Computed values

rev-vdW-DF2 predicts that the step TiHBr₃* + H* → TiBr₃* + H₂* on the Al-terminated γ-TiAl(110) surface (remark: the saddle is only one stage's, and another may be higher; a lower path, on which other bonds change too, may exist; DFT didn't follow the whole path) has a Ti-H distance in the transition state (breaking bond) of 1.81 Å, a H-H distance in the transition state (forming bond) of 1.27 Å, a magnitude of the transition state's imaginary frequency (rigid slab) of 655 cm-1, a net Bader charge on the adsorbate in the transition state of -1.59 e and a zero-point correction to the forward barrier of -0.06 eV.